Computed values

| Compound | Space group | Case | Functional | Remark | Result |
|---|---|---|---|---|---|
| Fr$_{2}$NiF$_{4}$ | I4/mmm | - | DFT (PBEsol) | - | formation energy -2.2 eV atom⁻¹ |
| Co2PtCu4 | P1 | - | optB88-vdW | - | density of electronic states g(E) within roughly 0.4 eV on either side of the Fermi level 0.827 states/eV per atom; spin polarization near the Fermi level -60.16 %; largest atomic spin magnetic moment 1.557 μ_B |
| Ag$_{2}$Cu$_{3}$F$_{8}$ | C2/m | (110) slab, film thickness 15.3 Å | HSE12s | doubtful: the cells may differ in a second way, such as a distortion that only some of them made, so their differences needn't come from the stated change | VBM depth below vacuum 8.3 eV |
| FeGa$_{5}$ | I4/mcm | - | DFT (PBEsol) | - | density of electronic states g(E) within roughly 0.4 eV on either side of the Fermi level 0.589 states/eV per atom; spin polarization near the Fermi level -25.32 %; largest atomic spin magnetic moment 0.693 μ_B |
| NbNi4Ag | F-43m | - | DFT (r2SCAN) | - | atomic volume 12 Å3/atom |
| Sr$_{3}$As$_{2}$P | P$\bar{6}$2m | - | MACE-MPA-0 (machine-learned potential) | - | single-crystal elastic constant C44 29.56 GPa; highest Γ-point phonon frequency of the simulation cell 358.2 cm⁻¹; Poisson's ratio (Hill) 0.250; polycrystalline P-wave velocity 4.301 km s⁻¹; transverse acoustic velocity v$_{T}$ in polycrystalline form 2.482 km s⁻¹; Debye temperature Θ$_{D}$ from the average sound velocity 264.0 K |
| hexagonal TiWMo₂Co₁₂ | P-6m2 | rhenium-on-molybdenum substitution, substitution level 1/6 | hybrid DFT (HSE06) | - | ΔE$_{sub}$ 0.3 eV |
| VHf$_{2}$NbC$_{4}$ | P$\bar{1}$ | Cl$_{\mathrm{C}}$ defect (next to 3 Hf, 1 Nb and 2 V), 1 of 16 replaced | MGGAC | - | density of electronic states g(E) within roughly 0.4 eV on either side of the Fermi level 0.286 states/eV per atom |
| ZrPtSe4 | C2/m | - | r2SCAN+D3(BJ) | - | a 13.99 angstrom; length of lattice vector b 3.740 angstrom; c 12.46 angstrom |
| Nb$_{4}$GaGe | P4/mcc | (101) slab, film thickness 8.0 Å | vdW-DF2 | - | work function Φ 4.3 eV |
| TiTaMo$_{2}$ | Cmcm | (001) slab, film thickness 4.5 Å | DFT (PBEsol) | - | surface formation energy 2.7 J m⁻² |
| LiAg3Br4 | I-42m | Cd substituting for Li, 1 in 4 | DFT (r2SCAN) | - | ΔE$_{sub}$ 3.1 eV |
| Mg$_{2}$Pt$_{5}$Sb | Pbam | V$_{\mathrm{Sb}}^{0}$ defect, 32-atom host supercell, chemical potentials taken from the elemental phases | MS-B86bl | doubtful: it includes the strain energy of another functional's geometry | energy of formation 2.2 eV |
| InAlPSb | P3m1 | P$_{\mathrm{Sb}}^{0}$ defect, 36-atom host supercell, chemical potentials taken from the elemental phases | MS-B86bl | doubtful: it includes the strain energy of another functional's geometry | energy of formation -0.8 eV |
| Pd$_{3}$CuGa$_{2}$ | P4/mmm | - | DFT (r2SCAN) | - | density of electronic states g(E) within roughly 0.4 eV on either side of the Fermi level 0.344 states/eV per atom |
| α-cristobalite germanium dioxide | - | (100) slab, film thickness 7.5 Å | PBEsol+D3(BJ) | - | CBM depth below vacuum 4.5 eV |